Computed values

When BaSrV4N8 [P-31m] is calculated with hybrid DFT (HSE06), the electronic dielectric constant is 7.10, the index of refraction is 2.66, the birefringence is 0.578, the below-bandgap Fresnel reflectance is 0.206 and the αel is 33.1 Å³ per formula unit.